First-principles data

The etch step (*O)3Ge(OH) + HF(g) → (*O)3GeF + H2O(g) (HF replacing OH; Ge in place of the reacting Si atom) on (101) surface of α-cristobalite SiO<sub>2</sub> with a single-silanol density of 4.9 nm⁻² (simulation box with 1.63 nm² in-plane area) was studied in rev-vdW-DF2//r²SCAN+rVV10 (remark: not checked against measurements), where its adsorption energy before reaction (negative if bound) equals -0.59 eV, its reaction energy (from the separated reactants to the separated products) equals -0.07 eV, its reaction energy (from the separated reactants to the adsorbed products, before desorption) equals -0.73 eV and its desorption energy of the gaseous product equals 0.66 eV.

The reaction H(g) + Br* → HBr(g) (abstraction by a radical) at a surface Si atom on Br-covered Si(001)-2×1 (2.36 nm² cell) was studied in HSE06-D3(BJ)//r²SCAN+rVV10 with a ωB97M-V cluster correction (remark: not checked against measurements), where its adsorption energy before reaction (negative if bound) equals 0.00 eV, its reaction energy (from the separated reactants to the separated products) equals -0.23 eV, its reaction energy (from the separated reactants to the adsorbed products, before desorption) equals -0.54 eV and its desorption energy of the gaseous product equals 0.31 eV.

The reaction GeH4(g) → GeH3* + H* (dissociative adsorption) at two neighbouring rebonded atoms at a step's foot (bare Ge and bare Ge) on otherwise H-terminated Si(001)-(2×1) with rebonded SB steps (slab model with a 4.73 nm² lateral cell) was studied in HSE06-D3(BJ)//r²SCAN+rVV10 (remark: not checked against measurements), where its adsorption energy before reaction (negative if bound) equals -0.41 eV and its reaction energy (from the separated reactants to the product) equals -2.25 eV.

The reaction O-H* + Ru(EtCp)2 → O-Ru(EtCp)* + EtCpH (first ligand exchange) on α-Al<sub>2</sub>O<sub>3</sub>(0001), hydroxylated, 15.3 bridging OH groups/nm² (slab model with a 1.37 nm² lateral cell) was studied in r²SCAN+rVV10 (remark: not checked against measurements), where its adsorption energy before reaction (negative if bound) equals -1.06 eV, its reaction energy (from the separated reactants to the separated products) equals 1.37 eV, its reaction energy (from the separated reactants to the separated products, at the best site found) equals 1.32 eV and its reaction energy (from the separated reactants to the adsorbed products, before desorption) equals 2.06 eV.

Within r²SCAN+rVV10, the ligand transfer F* + Si(CH3)4 → CH3* + SiF(CH3)3, which hands CH3 to a top Ga atom (originally bonded to 5 F) on GaF<sub>3</sub>(01-12), fivefold site (periodic surface cell, 2.01 nm² in area) (remark: not checked against measurements) is found to have an adsorption energy before reaction (negative if bound) of -1.10 eV, a reaction energy (from the separated reactants to the separated products) of -0.08 eV, a reaction energy (from the separated reactants to the adsorbed products, before desorption) of -1.63 eV and a desorption energy of the gaseous product of 1.55 eV.

The reaction PH3(g) → PH2* + H* (dissociative adsorption) at the two atoms of one dimer (bare Si and bare Si) on bare Si(001)-2×1 surface with one Sb atom buried just below the reaction site (slab model with a 2.36 nm² lateral cell) was studied in rev-vdW-DF2//r²SCAN+rVV10 (remark: not checked against measurements), where its adsorption energy before reaction (negative if bound) equals -1.09 eV and its reaction energy (from the separated reactants to the product) equals -1.92 eV.

Within RPBE//r²SCAN+rVV10, the reaction Ge-H* + TiCl4 → Ge-TiCl3* + HCl (ligand exchange on a hydrogen-ended surface) on Ge(100)-(2×1), with one H on each dimer atom (1.28 nm² cell) (remark: not checked against measurements) is found to have an adsorption energy before reaction (negative if bound) of 0.50 eV, a reaction energy (from the separated reactants to the separated products) of 1.22 eV, a reaction energy (from the separated reactants to the adsorbed products, before desorption) of 1.61 eV and a desorption energy of the gaseous product of -0.38 eV.

The reaction SiH2Cl2(g) → SiH2Cl* + Cl* (dissociative adsorption; SiH2Cl goes to the C atom and Cl to the Si atom) at two bonded surface atoms (bare Si and bare C) on otherwise H-covered 4H-SiC(11-20) (1.07 nm² cell) was studied in ωB97M-V//r²SCAN+rVV10 (remark: not checked against measurements), where its adsorption energy before reaction (negative if bound) equals -0.54 eV and its reaction energy (from the separated reactants to the product) equals -2.65 eV.

Within r²SCAN+rVV10, the reaction N-H* + Ir(acac)3 → N-Ir(acac)2* + Hacac (first ligand exchange) on NH<sub>2</sub>/NH-terminated β-Si<sub>3</sub>N<sub>4</sub>(0001) (6.0 NH<sub>2</sub> nm⁻², 6.0 NH nm⁻²) (slab model with a 1.50 nm² lateral cell) (remark: not checked against measurements; a structure isn't fully relaxed) is found to have an adsorption energy before reaction (negative if bound) of -0.94 eV, a reaction energy (from the separated reactants to the separated products) of 1.02 eV, a reaction energy (from the separated reactants to the separated products, at the best site found) of 0.91 eV and a reaction energy (from the separated reactants to the adsorbed products, before desorption) of 0.10 eV.

The ligand transfer O* + Hacac → O-H* + acac*, which hands acac to a top Hf atom (originally bonded to 5 O) on clean amorphous HfO<sub>2</sub> surface (periodic surface cell, 1.19 nm² in area) was studied in ωB97M-V//r²SCAN+rVV10 (remark: not checked against measurements; one patch of a glass that a learned potential made), where its adsorption energy before reaction (negative if bound) equals -2.01 eV and its reaction energy (from the separated reactants to the product) equals -3.31 eV.

The etch step *Sr + *OH + HF(g) → *Sr-F + H2O(g) (HF turning OH into H2O, with its F going to Sr; once the site has reacted with 1 HF) on bare tetragonal SrTiO3(001), SrO-ended (1.21 nm² cell) was studied in r²SCAN+rVV10 (remark: not checked against measurements), where its adsorption energy before reaction (negative if bound) equals -1.20 eV, its reaction energy (from the separated reactants to the separated products) equals -0.42 eV, its reaction energy (from the separated reactants to the adsorbed products, before desorption) equals -1.48 eV and its desorption energy of the gaseous product equals 1.06 eV.

The reaction OH* + aniline → NHPh* + H2O (surface group's replacement) on hydroxylated wurtzite ZnO(0001) with 5.6 bridging OH/nm² (slab model with a 1.08 nm² lateral cell) was studied in r²SCAN+rVV10 (remark: not checked against measurements; a more strongly bound state lies off this path; the polar slab has an unscreened field), where its adsorption energy before reaction (negative if bound) equals -1.49 eV.

The etch step *PH + HBr(g) → Br (on 2 In) + *PH-H (HBr splitting its H-Br bond) on InP(100)-(2×2), ending in P dimers with one H each (1.39 nm² cell) was studied in ωB97M-V//r²SCAN+rVV10 (remark: not checked against measurements), where its adsorption energy before reaction (negative if bound) equals -0.33 eV and its reaction energy (from the separated reactants to the product) equals -1.28 eV.

The reaction H2(g) + CH3* → H* + CH4(g) (exchange with a surface group; the molecule's H atom bonds to the surface group's C atom, and the rest of the molecule stays on the surface) at a surface Ga atom at the trench's edge on otherwise clean (001) surface of GaAs in the β2(2×4) structure (neighbouring As site occupied by H, cell area 2.55 nm²) was studied in RPBE//r²SCAN+rVV10 (remark: not checked against measurements), where its adsorption energy before reaction (negative if bound) equals 0.06 eV, its reaction energy (from the separated reactants to the separated products) equals -0.45 eV, its reaction energy (from the separated reactants to the adsorbed products, before desorption) equals -0.30 eV and its desorption energy of the gaseous product equals -0.15 eV.

The reaction GaCl3(g) + H* → GaCl2* + HCl(g) (exchange with a surface group; the molecule's Cl atom bonds to the surface group's H atom, and the rest of the molecule stays on the surface) at a surface Ga atom on H-covered GaN(0001) (H on three top atoms in four, 1.05 nm² cell) was studied in r²SCAN+rVV10 (remark: not checked against measurements), where its adsorption energy before reaction (negative if bound) equals -1.68 eV, its reaction energy (from the separated reactants to the separated products) equals -0.95 eV, its reaction energy (from the separated reactants to the adsorbed products, before desorption) equals -1.23 eV and its desorption energy of the gaseous product equals 0.28 eV.

Within rev-vdW-DF2//r²SCAN+rVV10, the ligand transfer F* + BCl3 → Cl* + BFCl2, which hands Cl to a top Y atom (originally bonded to 8 F) on YF<sub>3</sub>(010) (periodic surface cell, 1.66 nm² in area) (remark: not checked against measurements) is found to have an adsorption energy before reaction (negative if bound) of -0.70 eV, a reaction energy (from the separated reactants to the separated products) of -0.39 eV, a reaction energy (from the separated reactants to the adsorbed products, before desorption) of -0.60 eV and a desorption energy of the gaseous product of 0.21 eV.

The reaction Hf(NMe2)4 → Hf(NMe2)3* + NMe2* (dissociative adsorption) on bare β-Ga2O3(010) (1.37 nm² cell) was studied in rev-vdW-DF2//r²SCAN+rVV10 (remark: not checked against measurements), where its adsorption energy before reaction (negative if bound) equals -4.32 eV, its reaction energy (from the separated reactants to the product) equals -5.81 eV and its reaction energy (from the separated reactants to the product, at the best site found) equals -5.97 eV.

The reaction O-H* + Hf(NMe2)4 → O-Hf(NMe2)3* + HNMe2 (first ligand exchange) on hydroxylated monoclinic ZrO2(-111), with 4.5 bridging OH per nm² (1.33 nm² cell) was studied in rev-vdW-DF2//r²SCAN+rVV10 (remark: not checked against measurements), where its adsorption energy before reaction (negative if bound) equals -2.35 eV, its reaction energy (from the separated reactants to the separated products) equals -2.32 eV, its reaction energy (from the separated reactants to the separated products, at the best site found) equals -2.72 eV, its reaction energy (from the separated reactants to the adsorbed products, before desorption) equals -2.79 eV and its desorption energy of the gaseous product equals 0.47 eV.